Simulation summary

At the DFT (r2SCAN) level, a neutral palladium-site vacancy in orthorhombic La2Pd3Al2 intermetallic in #63 shows a change of the net moment by a vacancy of 0.00 μB.